Calculated properties

Compound; Symmetry; System; Functional; Remark; Result
Li5AlO4; Pmmn; (010) surface, 6.4 Å film; DFT-PBEsol; -; ionization energy 4.9 eV
In4AsP3; P-43m; -; PET-OMat-S (machine-learned potential); -; bulk modulus 55 GPa
Ge3Si; P3m1; neutral Ge vacancy (site 5 of 6), 32-atom cell, Ge-rich; DFT-r2SCAN; doubtful; formation energy 2.6 eV
ordered Si0.875Ge0.125; P-43m; -; GFN1-xTB (tight binding); -; "shear modulus (Hill average) 44.88 GPa; Young's modulus (Hill average) 113.9 GPa; energy of mixing from Si and Ge in the Fd-3m structure -53.80 meV/atom; Poisson's ratio (Hill average) 0.269; Vickers hardness (empirical estimate) 6.777 GPa; longitudinal speed of sound in a polycrystal 7.522 km/s"